DFT results

optB86b-vdW gives a K atom occupying a Ti lattice site in C15 TiCo₂ (1 out of 8) a density of states N(E) averaged over approximately EF ± 0.4 eV of 1.360 states/eV per atom.